| formula | method | result |
|---|---|---|
| gas-phase oxidative addition of SiHCl₃ to Ru(C₆H₆) to form RuH(SiCl₃)(C₆H₆) | ωB97X-V | atomic charge of Ru in the first reactant from Hirshfeld population analysis 0.20 e |
| gas-phase oxidative addition Ru(CH3)Cp(CO) + GeH4 → RuH(GeH3)(CH3)Cp(CO) | ωB97X-D3(BJ) | atomic charge of Ru in the first reactant from Hirshfeld population analysis 0.32 e; bond distance d(Ge–H) (reactant 2, reacting bond) 1.53 Å; Mayer bond index for the Ge-H bond that reacts in the second reactant 0.96; Hirshfeld atomic charge q(Ge) in the second reactant 0.24 e |